Calculated properties

1. gaseous ZnCl2(NMe3)⁺, doublet, in loosely held pieces, cation of: dichloro(trimethylamine)zinc: ωB97X-D3(BJ) shortest Zn-Cl distance 2.066 Å, Zn-N distance 5.383 Å
2. gaseous ZnCl2(PMe3), name: dichloro(trimethylphosphine)zinc: ωB97X-D3(BJ) shortest Zn-Cl distance (center to ligand) 2.156 Å, longest Zn-Cl distance (center to ligand) 2.173 Å, Zn-P distance 2.382 Å, Cl-Zn-Cl angle 140 degrees, smallest Cl-Zn-P angle 104 degrees, largest Cl-Zn-P angle 116 degrees